Within AM05, the (11-20) surface plane of rhombohedral Ni2Cu2Al3 in R3m (6.7 Å thick film) is found to have a D(E) averaged from about 0.2 eV below to about 0.2 eV above E_F of 0.683 states/eV per atom.
Within DFT (r2SCAN), Ca substituting for Lu in Lu2MnSe4 in I41/amd (1 in 8) (remark: doubtful: it includes the strain energy of another functional's geometry) is found to have a substitutional energy of 1.53 eV.
The (110) surface plane of orthorhombic Cu2HgSiS2Se2 in Fmm2 (11.1 Å thick film) was studied in hybrid DFT (HSE06), where its electron affinity (EA) equals 5.25 eV.
Within vdW-DF-cx, a neutral Ba vacancy (site 2 of 2) in NaBa3Ta2O9 in P-3m1 (45-atom cell, from the pure elements) (remark: doubtful: it includes the strain energy of another functional's geometry) is found to have a formation energy E_f of 9.69 eV.